With DFT-PBEsol, we obtain for trigonal TaTi3S4Se4 (P3m1, #156) (at the lattice parameters of TaMo3S4Se4) a D(E) averaged from about 0.4 eV below to about 0.4 eV above E_F of 0.549 states/eV per atom.

With DFT-PBEsol, we obtain for trigonal RaPbWO6 (P312, #149) (remark: without LO-TO splitting) a highest phonon wavenumber at q = 0 (without LO–TO splitting) of 748 1/cm.

With MACE-MPA-0 (machine-learned potential), we obtain for monoclinic ordered InP0.8Sb0.2 (Cm, #8) an atomic volume of 28 A^3/atom.

With DFT-r2SCAN, we obtain for tetragonal ZrRuAuZn (I-4m2, #119) a resistivity ρ at 300 K of 15 micro-ohm cm.

Calculations on rhombohedral VSe2 (R-3m, #166) (at the lattice parameters of TaSe2) with rVV10 (remark: without LO-TO splitting) yield a highest phonon wavenumber at q = 0 (without LO–TO splitting) of 276 1/cm.

Calculations on trigonal Bi4Sb2S3 (P-3m1, #164) (+2.25% biaxial strain parallel to (0001)) with r2SCAN+D3(BJ) yield a strain energy of 8.462 meV/atom and a half-trace of the in-plane stress tensor (compression negative) of 2.087 GPa.

Calculations on monoclinic SrMgTi2SnO8 (Cm, #8) with HSE06+BSE yield a binding energy of the lowest Q = 0 exciton of 1.316 eV, a first bright exciton energy E_X of 3.612 eV and a n at 589 nm including e–h interaction of 2.107.

Calculations on rhombohedral Ca4As2HBr (R-3m, #166) with rev-vdW-DF2 yield an effective mass of electrons of 0.63 mₑ.

Calculations on monoclinic Sr4Pt (P2/m, #10) with PBEsol+SOC yield a D(E) averaged from about 0.2 eV below to about 0.2 eV above E_F of 0.667 states/eV per atom.

With MACE-MPA-0 (machine-learned potential), we obtain for tetragonal Zr2ReRh (P4/mmm, #123) (at the lattice parameters of Zr2FeRh) (remark: without LO-TO splitting) a highest phonon wavenumber at q = 0 (without LO–TO splitting) of 269 1/cm.

Calculations on NaCu2AsTe4 (I-42m) with MS-B86bl (remark: doubtful: the gap is so narrow that the bands may be inverted) yield an effective mass of electrons of 0.06 mₑ.

Calculations on tetragonal HfTaNb (I4mm, #107) with DFT-HSE06 yield a heat of formation of 0.1 eV atom⁻¹.